Simulation summary

a free-standing (100) film of 6 cation layers cut from antipolar orthorhombic (Pbca) HfO2, indexed on a 10.0 × 5.2 × 5.0 Å cell, with 2 HCl taken up on each face per 26 Å² cell
functional: r2SCAN+rVV10
remark: not checked against measurements
ECN of cation layer 1 from each surface, averaged over the two sides: 6.7
ECN of cation layer 2 from each surface, averaged over the two sides: 6.9
ECN of cation layer 3 from each surface, averaged over the two sides: 6.9